First-principles data

formula; space group; functional; remark; calculated smallest direct gap [eV]; measured
YInSi2O7; C2; r2SCAN; -; 4.353; -
beta-tin telluride; -; PBE; doubtful: the gap is so narrow that the bands may be crossed or inverted; 0.130; band gap = 0.3 eV (0 K)